DFT results

Formula  System  Theory  Remark  Result
reaction Ru(C2H5)Cp(CO)2* → Ru(C2H5)(CO)2* + (Cp)* on Ru(10-15) precovered with 8.9 O per nm²  A = 1.69 nm²  harmonic transition-state theory on RPBE//rev-vdW-DF2  the layer rearranges into a higher form than its reference, and a lower one may exist; the layer has a lower arrangement that the search missed; the search may have missed a lower arrangement of the layer; DFT didn't follow the whole path; may be too fast, as any rise to the separated fragments isn't counted  log10 of the forward rate coefficient in s⁻¹ at 200 °C -14.5; log10 of the forward rate coefficient in s⁻¹ at 300 °C -9.7; log10 of the forward rate coefficient in s⁻¹ at 400 °C -6.3
boron-assisted abstraction MoF6* + B* → MoF5* + BF* on Mo(110) precovered with 23.2 B per nm²  A = 1.12 nm²  harmonic transition-state theory on optB88-vdW//rev-vdW-DF2  the same calculation in rev-vdW-DF2 missed its lab check on clean surfaces' barriers; the path's real top is probably higher; only an estimate, as no saddle converged  lg(kf/s⁻¹) at 200 °C, site-normalised, unit coverages 10.7; lg(kf/s⁻¹) at 300 °C, site-normalised, unit coverages 11.3; lg(kf/s⁻¹) at 400 °C, site-normalised, unit coverages 11.6
elementary step Ir(CH2CHCH2)(CO)3* → Ir(CH2CHCH2)(CO)2* + CO* on Ir(111) in the presence of 5.6 preadsorbed CO per nm²  A = 1.61 nm²  harmonic transition-state theory on optB88-vdW//rev-vdW-DF2  the same calculation in rev-vdW-DF2 missed its lab check on clean surfaces' barriers; a bond is so stretched that an adsorbate may be little more than its pieces; a ligand is bound by another atom than usual; an adsorbed state may be short-lived; the barrier may be far too high, as the path may not begin at the reactant's lowest pose; may be too fast, as any rise to the separated fragments isn't counted  log10 of the forward rate coefficient in s⁻¹ at 200 °C 4.1; log10 of the forward rate coefficient in s⁻¹ at 300 °C 5.7; log10 of the forward rate coefficient in s⁻¹ at 400 °C 6.8
reaction ZrI* → Zr* + I* on Si-terminated ZrSi2(021) (axes c < a < b)  -  harmonic transition-state theory on r2SCAN+rVV10//rev-vdW-DF2  the same calculation in rev-vdW-DF2 missed its lab check on barriers  log10 of the forward rate coefficient in s⁻¹ at 200 °C -0.7; log10 of the forward rate coefficient in s⁻¹ at 300 °C 1.6; log10 of the forward rate coefficient in s⁻¹ at 400 °C 3.2; log10 of the reverse rate constant in s⁻¹ at 300 °C, per site at unit coverages 5.6
the reaction vtms* → Si(CH3)2(CHCH2)* + CH3* on Al/Cu-terminated θ-CuAl2(101)  vtms: vinyltrimethylsilane, SiC5H12  harmonic transition-state theory on optB88-vdW//rev-vdW-DF2  the same calculation in rev-vdW-DF2 missed its lab check on barriers  log10 of the forward rate coefficient in s⁻¹ at 200 °C -3.2; log10 of the forward rate coefficient in s⁻¹ at 300 °C -0.3; log10 of the forward rate coefficient in s⁻¹ at 400 °C 1.7; log10 of the reverse rate constant in s⁻¹ at 300 °C, per site at unit coverages 1.3; log10 of the reaction probability per gas-surface collision at 300 °C -10.0
reaction SiH3N(CH3)2* → N(CH3)2* + SiH3* on Si-terminated IrSi(011) (axes b < a < c) precovered with 2.5 CH2CHCH2 per nm²  A = 1.57 nm²  harmonic transition-state theory on RPBE//rev-vdW-DF2  the layer rearranges into a higher form than its reference, and a lower one may exist; it may split as it lands; the path may rise further; only an estimate, as no saddle converged; may be too fast, as any rise to the separated fragments isn't counted; the reactant is unbound in this method, so this means little  log10 of the forward rate coefficient in s⁻¹ at 200 °C 9.6; log10 of the forward rate coefficient in s⁻¹ at 300 °C 10.1; log10 of the forward rate coefficient in s⁻¹ at 400 °C 10.5
elementary step H2O* → OH* + H* on Rh(111) precovered with 1.9 cyclopentadienyl groups per nm²  A = 1.57 nm²  harmonic transition-state theory on r2SCAN+rVV10//rev-vdW-DF2  the same calculation in rev-vdW-DF2 missed its lab check on clean surfaces' barriers; the slab's lower magnetic state isn't used  log10 of the forward rate coefficient in s⁻¹ at 200 °C 5.6; log10 of the forward rate coefficient in s⁻¹ at 300 °C 6.6; log10 of the forward rate coefficient in s⁻¹ at 400 °C 7.3; log10 of the reverse rate constant in s⁻¹ at 300 °C, per site at unit coverages 5.4; log10 of the probability of reaction per impinging gas molecule at 300 °C, provided the layer does not block it -3.6
reaction Ni(Me-amd)* → Ni(CH3NC(CH3)NCH2)* + H* on Al-terminated NiAl(100)  Me-amd: N,N'-dimethylacetamidinate  harmonic transition-state theory on rev-vdW-DF2  this method missed its lab check on barriers; the barrier may be too low, as DFT didn't follow the whole path  log10 of the forward rate coefficient in s⁻¹ at 200 °C 7.9; log10 of the forward rate coefficient in s⁻¹ at 300 °C 8.8; log10 of the forward rate coefficient in s⁻¹ at 400 °C 9.5; log10 of the reverse rate constant in s⁻¹ at 300 °C, per site at unit coverages 5.7
dissociation of adsorbed Si2Cl6 into adsorbed SiCl2SiCl3 and Cl on the Co/Si-terminated CoSi2(110) surface  -  harmonic transition-state theory on optB88-vdW//rev-vdW-DF2  the same calculation in rev-vdW-DF2 missed its lab check on barriers; DFT didn't follow the whole path  log10 of the forward rate coefficient in s⁻¹ at 200 °C 7.8; log10 of the forward rate coefficient in s⁻¹ at 300 °C 8.5; log10 of the forward rate coefficient in s⁻¹ at 400 °C 9.1; log10 of the reverse rate constant in s⁻¹ at 300 °C, per site at unit coverages -1.0; log10 of the reaction probability per gas-surface collision at 300 °C -2.4
the reaction Al(N(CH3)2)Cl* → Al(N(CH3)2)* + Cl* on Al-terminated D023-ZrAl3(110)  -  harmonic transition-state theory on rev-vdW-DF2  this method missed its lab check on barriers  log10 of the forward rate coefficient in s⁻¹ at 200 °C 6.4; log10 of the forward rate coefficient in s⁻¹ at 300 °C 7.5; log10 of the forward rate coefficient in s⁻¹ at 400 °C 8.3; log10 of the reverse rate constant in s⁻¹ at 300 °C, per site at unit coverages 11.4
reaction AlH3(N(CH3)3)* → AlH3* + N(CH3)3* on Al-terminated RuAl(100) precovered with 1.9 chd per nm²  1.61 nm² cell, chd: 1,3-cyclohexadiene  harmonic transition-state theory on optB88-vdW//rev-vdW-DF2  the same calculation in rev-vdW-DF2 missed its lab check on clean surfaces' barriers; only an estimate, as no saddle converged; may be too fast, as any rise to the separated fragments isn't counted  log10 of the forward rate coefficient in s⁻¹ at 200 °C 4.4; log10 of the forward rate coefficient in s⁻¹ at 300 °C 6.2; log10 of the forward rate coefficient in s⁻¹ at 400 °C 7.4; log10 of the probability of reaction per impinging gas molecule at 300 °C, provided the layer does not block it 0.0
the reaction SiH2I2* → SiH2I* + I* on Si-terminated tetragonal MoSi2(112) precovered with 4.0 N(CH3)2 per nm²  1.24 nm² cell  harmonic transition-state theory on r2SCAN+rVV10//rev-vdW-DF2  the same calculation in rev-vdW-DF2 missed its lab check on clean surfaces' barriers; the barrier may be too high, as the path starts above the reactants' lowest state; the surface itself rearranges; the layer rearranges into a higher form than its reference, and a lower one may exist; DFT didn't follow the whole path  log10 of the forward rate coefficient in s⁻¹ at 200 °C -2.1; log10 of the forward rate coefficient in s⁻¹ at 300 °C 0.5; log10 of the forward rate coefficient in s⁻¹ at 400 °C 2.3; log10 of the reverse rate constant in s⁻¹ at 300 °C, per site at unit coverages -6.8; log10 of the probability of reaction per impinging gas molecule at 300 °C, provided the layer does not block it -12.9
reaction Ni(CH2CHCH2)(Cp)* → Ni(CH2CHCH2)* + (Cp)* on Ni-terminated δ-Ni2Si(100) (axes b < a < c) precovered with 2.9 N(CH3)2 per nm²  A = 1.05 nm²  harmonic transition-state theory on rev-vdW-DF2  this method missed its lab check on clean surfaces' barriers; the layer rearranges into a higher form than its reference, and a lower one may exist; an adsorbate's ring lies on the surface, and has nearly left its metal; the barrier may be too high, as the path starts above the reactants' lowest state; may be too fast, as any rise to the separated fragments isn't counted  log10 of the forward rate coefficient in s⁻¹ at 200 °C 2.2; log10 of the forward rate coefficient in s⁻¹ at 300 °C 4.1; log10 of the forward rate coefficient in s⁻¹ at 400 °C 5.5
surface reaction SiHCl3* → SiHCl2* + Cl* over Si-terminated NiSi2(111) with a preadsorbed Cl density of 8.7 per nm²  A = 1.15 nm²  harmonic transition-state theory on optB88-vdW//rev-vdW-DF2  the same calculation in rev-vdW-DF2 missed its lab check on clean surfaces' barriers; the surface itself rearranges; the barrier may be too high, as the path starts above the reactants' lowest state; the layer rearranges into a higher form than its reference, and a lower one may exist  log10 of the forward rate coefficient in s⁻¹ at 200 °C -19.3; log10 of the forward rate coefficient in s⁻¹ at 300 °C -13.9; log10 of the forward rate coefficient in s⁻¹ at 400 °C -10.1
reaction Ti(C6H6)* → Ti(cyclo[CCHCHCHCHCH])* + H* on Si/Ti-terminated Ti5Si3(0001)  -  harmonic transition-state theory on rev-vdW-DF2  this method missed its lab check on barriers; the program warned about an electronic state  log10 of the forward rate coefficient in s⁻¹ at 200 °C 6.0; log10 of the forward rate coefficient in s⁻¹ at 300 °C 7.3; log10 of the forward rate coefficient in s⁻¹ at 400 °C 8.3; log10 of the reverse rate constant in s⁻¹ at 300 °C, per site at unit coverages -0.2
reaction Al(C2H5)2(EtCp)* → Al(C2H5)(EtCp)* + C2H5* on Al-terminated Ni2Al3(10-11)  -  harmonic transition-state theory on RPBE//rev-vdW-DF2  an adsorbate's ring lies on the surface, and has nearly left its metal  log10 of the forward rate coefficient in s⁻¹ at 200 °C 3.4; log10 of the forward rate coefficient in s⁻¹ at 300 °C 4.9; log10 of the forward rate coefficient in s⁻¹ at 400 °C 6.0; log10 of the reverse rate constant in s⁻¹ at 300 °C, per site at unit coverages -0.5
the reaction Al(CH3CH(CH2)CH3)Cl2* → AlCl2* + CH3CH(CH2)CH3* on Al/Cu-terminated η2-CuAl(001) (axes b < c < a)  -  harmonic transition-state theory on r2SCAN+rVV10//rev-vdW-DF2  the same calculation in rev-vdW-DF2 missed its lab check on barriers  log10 of the forward rate coefficient in s⁻¹ at 200 °C 5.8; log10 of the forward rate coefficient in s⁻¹ at 300 °C 7.0; log10 of the forward rate coefficient in s⁻¹ at 400 °C 7.9; log10 of the reverse rate constant in s⁻¹ at 300 °C, per site at unit coverages 10.0; log10 of the reaction probability per gas-surface collision at 300 °C 0.0
dissociation of surface-bound SiI3N(C(CH3)(NCH3))(CH3) into surface-bound SiI2N(C(CH3)(NCH3))(CH3) and I on Ni/Si-terminated NiSi(010) (axes b < a < c)  -  harmonic transition-state theory on r2SCAN+rVV10//rev-vdW-DF2  the same calculation in rev-vdW-DF2 missed its lab check on barriers; a lower, chelated state may have been missed  log10 of the forward rate coefficient in s⁻¹ at 200 °C 10.2; log10 of the forward rate coefficient in s⁻¹ at 300 °C 10.7; log10 of the forward rate coefficient in s⁻¹ at 400 °C 11.1
the reaction HfHCp(NH)Cl* → HfH(NH)Cl* + (Cp)* on Hf/N-terminated HfN(100)  -  harmonic transition-state theory on RPBE//rev-vdW-DF2  a much lower path may exist  log10 of the forward rate coefficient in s⁻¹ at 200 °C -4.4; log10 of the forward rate coefficient in s⁻¹ at 300 °C -1.3; log10 of the forward rate coefficient in s⁻¹ at 400 °C 0.9; log10 of the reverse rate constant in s⁻¹ at 300 °C, per site at unit coverages 4.0
bond scission of adsorbed CH2N(CH2)CH2 that gives CH2N(CH)CH2* and H* on platinum (111)  -  harmonic transition-state theory on RPBE//rev-vdW-DF2  -  log10 of the forward rate coefficient in s⁻¹ at 200 °C -3.8; log10 of the forward rate coefficient in s⁻¹ at 300 °C -0.9; log10 of the forward rate coefficient in s⁻¹ at 400 °C 1.2; log10 of the reverse rate constant in s⁻¹ at 300 °C, per site at unit coverages 6.7
P loss from adsorbed MoP(PF3)3 to give Mo(PF3)3* and P* on β-Mo2N(001) with Mo/N termination  -  harmonic transition-state theory on r2SCAN+rVV10//rev-vdW-DF2  the same calculation in rev-vdW-DF2 missed its lab check on barriers; the program warned about an electronic state; no saddle was found on the path  log10 of the forward rate coefficient in s⁻¹ at 200 °C 10.6; log10 of the forward rate coefficient in s⁻¹ at 300 °C 10.9; log10 of the forward rate coefficient in s⁻¹ at 400 °C 11.2; log10 of the reverse rate constant in s⁻¹ at 300 °C, per site at unit coverages 11.7
reaction SiF* → F* + Si* on Si-terminated tetragonal WSi2(112) precovered with 4.8 Cl per nm²  A = 1.24 nm²  harmonic transition-state theory on optB88-vdW//rev-vdW-DF2  the same calculation in rev-vdW-DF2 missed its lab check on clean surfaces' barriers  log10 of the forward rate coefficient in s⁻¹ at 200 °C -2.1; log10 of the forward rate coefficient in s⁻¹ at 300 °C 0.5; log10 of the forward rate coefficient in s⁻¹ at 400 °C 2.3
reaction of adsorbed TiCl4 with adsorbed SiI3 to adsorbed TiCl3 and adsorbed SiClI3 on Si-terminated TiSi(210) (axes b < c < a)  -  harmonic transition-state theory on RPBE//rev-vdW-DF2  an adsorbate has partly split; close to its periodic image, so may depend on the cell's size; only an estimate, as no saddle converged  lg(kf/s⁻¹) at 300 °C, site-normalised, unit coverages -0.9
reaction Ti(CH2)(CH3)Cp2* → Ti(CH3)Cp2* + CH2* on Si/Ti-terminated C54-TiSi2(131) (axes a < b < c)  -  harmonic transition-state theory on r2SCAN+rVV10//rev-vdW-DF2  the same calculation in rev-vdW-DF2 missed its lab check on barriers; an adsorbate's ring lies on the surface, and has nearly left its metal; a lower path, on which other bonds change too, may exist  log10 of the forward rate coefficient in s⁻¹ at 200 °C 0.1; log10 of the forward rate coefficient in s⁻¹ at 300 °C 2.2; log10 of the forward rate coefficient in s⁻¹ at 400 °C 3.8; log10 of the reverse rate constant in s⁻¹ at 300 °C, per site at unit coverages -8.0